{"formula": "chalcopyrite BeSiAs2", "sg": "I-42d", "xc": "DFT-r2SCAN", "highest polar longitudinal frequency [cm-1]": 543}
{"formula": "LiEu₂(CN₂)Br₃", "sg": "No. 227", "xc": "r2SCAN and HSE06", "highest polar longitudinal frequency [cm-1]": 2086}
{"formula": "BiMg₂VO₆", "sg": "No. 62", "xc": "DFT-r2SCAN", "highest polar longitudinal frequency [cm-1]": 970}
{"formula": "Hf(AsO₄)F", "sg": "No. 12", "xc": "DFT-r2SCAN", "highest polar longitudinal frequency [cm-1]": 1056}
{"formula": "SrVO(PO₄)", "sg": "No. 15", "xc": "r2SCAN+U and HSE06", "highest polar longitudinal frequency [cm-1]": 1099}
{"formula": "TeF4", "sg": "P212121", "xc": "r2SCAN and r2SCAN+rVV10", "highest polar longitudinal frequency [cm-1]": 681}
{"formula": "SrGeO₃", "sg": "No. 2", "xc": "DFT-r2SCAN", "highest polar longitudinal frequency [cm-1]": 856}
{"formula": "Ca₃GeSe₄", "sg": "No. 25", "xc": "r2SCAN and r2SCAN+rVV10", "highest polar longitudinal frequency [cm-1]": 256}
{"formula": "Pb₃ZrTi₂O₉", "sg": "No. 8", "xc": "DFT-r2SCAN", "highest polar longitudinal frequency [cm-1]": 821}
{"formula": "TeO₂", "sg": "No. 62", "xc": "r2SCAN and r2SCAN+rVV10", "highest polar longitudinal frequency [cm-1]": 807}
{"formula": "Ga₂GeTe", "sg": "No. 122", "xc": "r2SCAN and r2SCAN+rVV10", "highest polar longitudinal frequency [cm-1]": 299}
{"formula": "orthorhombic Ca₂Si", "sg": "No. 62", "xc": "DFT-r2SCAN", "highest polar longitudinal frequency [cm-1]": 303}
{"formula": "DySI", "sg": "No. 59", "xc": "r2SCAN and r2SCAN+rVV10", "highest polar longitudinal frequency [cm-1]": 337}
{"formula": "LaAsS3", "sg": "Pna21", "xc": "DFT-r2SCAN", "highest polar longitudinal frequency [cm-1]": 367}
{"formula": "ordered ZnSe₀.₂S₀.₈", "sg": "No. 119", "xc": "DFT-r2SCAN", "highest polar longitudinal frequency [cm-1]": 335}
{"formula": "AlVO₄", "sg": "No. 12", "xc": "DFT-r2SCAN", "highest polar longitudinal frequency [cm-1]": 1077}
{"formula": "pyrostilpnite (Ag₃SbS₃)", "xc": "DFT-r2SCAN", "highest polar longitudinal frequency [cm-1]": 346}
{"formula": "Ag2GeS3", "sg": "Cmc21", "xc": "DFT-r2SCAN", "highest polar longitudinal frequency [cm-1]": 438}
{"formula": "LaAgTe₂", "sg": "No. 14", "xc": "r2SCAN and r2SCAN+rVV10", "highest polar longitudinal frequency [cm-1]": 161}
{"formula": "Na₂Ca₃Ta₂O₉", "sg": "No. 155", "xc": "DFT-r2SCAN", "highest polar longitudinal frequency [cm-1]": 827}
{"formula": "pyrite-type PdF₂", "xc": "r2SCAN and HSE06", "highest polar longitudinal frequency [cm-1]": 460}
{"formula": "Mg₃Fe₃(PO₄)₄", "sg": "No. 1", "xc": "r2SCAN+U and HSE06", "highest polar longitudinal frequency [cm-1]": 1172}
{"formula": "Zn₂InTaN₄", "sg": "No. 31", "xc": "DFT-r2SCAN", "highest polar longitudinal frequency [cm-1]": 815}
{"formula": "Y₃MnO₇", "sg": "No. 20", "xc": "r2SCAN+U and HSE06", "highest polar longitudinal frequency [cm-1]": 706}
{"formula": "Cs₂Sn₂O₃", "sg": "No. 62", "xc": "r2SCAN and r2SCAN+rVV10", "highest polar longitudinal frequency [cm-1]": 648}
{"formula": "BaCu(CO₃)F₂", "sg": "No. 176", "xc": "r2SCAN and HSE06", "highest polar longitudinal frequency [cm-1]": 1524}
{"formula": "h-GaTe", "xc": "r2SCAN and r2SCAN+rVV10", "highest polar longitudinal frequency [cm-1]": 203}
{"formula": "Na₈TiAs₄", "sg": "No. 227", "xc": "DFT-r2SCAN", "highest polar longitudinal frequency [cm-1]": 319}
{"formula": "KLiYF₅", "sg": "No. 14", "xc": "DFT-r2SCAN", "highest polar longitudinal frequency [cm-1]": 576}
{"formula": "Zn₃BeTe₄", "sg": "No. 215", "xc": "r2SCAN and r2SCAN+rVV10", "highest polar longitudinal frequency [cm-1]": 431}
{"formula": "Sr₂OTe", "sg": "No. 129", "xc": "r2SCAN and r2SCAN+rVV10", "highest polar longitudinal frequency [cm-1]": 471}
{"formula": "K2SrP2O7", "sg": "P21/c", "xc": "DFT-r2SCAN", "highest polar longitudinal frequency [cm-1]": 1208}